{"compound": "B6N5P", "space_group": "R3", "system": "-3.6% biaxial strain in the (0001) plane, other dimensions held", "method": "GW (G₀W₀@PBEsol)", "calculated band gap [eV]": 4.33}
{"compound": "cubic AgS3", "space_group": "Im-3m, cubic", "method": "SCAN", "calculated band gap [eV]": 0.00}